Calculated properties

| compound | system | functional | remark | d_min(Al–Ru) [Å] | longest Al–Ru bond length [Å] | shortest Al-Al bond distance [Å] | Al-Al bond length (max) [Å] | Al–Cl bond length to the adsorbate [Å] | Al–Si bond length to the adsorbate [Å] |
|---|---|---|---|---|---|---|---|---|---|
| bare RuAl(110) | surface Al atom (bonded to 6 Ru and 4 Al, and to Cl and Si of the adsorbate; level with the adsorbate-free surface's top heavy atom) beside reacted SiCl2 (split into ClSi (on Al and Ru) and Cl (on Al and Ru)), coverage 1.00 per nm² | r²SCAN+rVV10 | other products may be lower | 2.54 | 2.67 | 2.90 | 3.01 | 2.43 | 2.69 |